Computed values

AlBP$_{2}$ (space group C2/m, No. 12), (100)-oriented surface, film thickness 17.7 Å
functional: PBEsol
DOS within ~0.2 eV of E$_{F}$: 0.160 states/eV per atom

PtAg$_{3}$Cu$_{4}$ (space group R3m, No. 160)
functional: EAM (force field)
cell volume per atom: 14.3 Å³ per atom